zinc-blende aluminum antimonide, O_{Sb} defect, q = -1, O relaxed off-site, no electron–phonon scattering, defect density 1e20 cm⁻³, T = 300 K, relaxation time approximation | PBEsol (partly with r2SCAN force constants) + T-matrix and Boltzmann transport (remark: the same calculation in r2SCAN missed its lab check on dopants that give free carriers; the defect's scattering is probably a little low) | phonon frequency (below which 50% of the heat is carried): 0.80 THz | phonon mean free path (below which 50% of the heat is carried): 360 nm